| Formula | Symmetry | Case | Theory | Remark | Result |
|---|---|---|---|---|---|
| Sc2TiO5 | Cmc21 | - | r²SCAN | - | high-frequency dielectric constant ε<sub>∞</sub> (r2SCAN) 4.40 |
| La<sub>3</sub>Zn<sub>2</sub> | I4/mmm, no. 139 | (001) surface plane | r²SCAN | on (001), C next to La, H to La and Zn | E<sub>FS</sub>(CH<sub>4</sub> dissociation, adjacent fragments, r²SCAN) -0.42 eV |
| Hf<sub>8</sub>Zr<sub>7</sub>TaO<sub>32</sub> | P1, no. 1 | - | r²SCAN | the magnetic order is undecided | maximum magnetic moment on an individual atom 0.35 μ_B; magnetisation μ<sub>0M</sub> 0.02 T; min(E<sub>non</sub>-FM) − E<sub>FM</sub> 0.0 meV per magnetic atom |
| TbAlSn<sub>2</sub>O<sub>7</sub> | P2<sub>1</sub>/c, no. 14 | - | r²SCAN+rVV10 | - | volume per atom 13 Å3/atom |